PbSnRh$_6$ (#65) | MS2 (remark: doubtful: it includes the strain energy of another functional's geometry) | formation energy referenced to the I4/mmm phases of Rh$_3$Sn and Rh$_3$Pb 1.378 meV atom⁻¹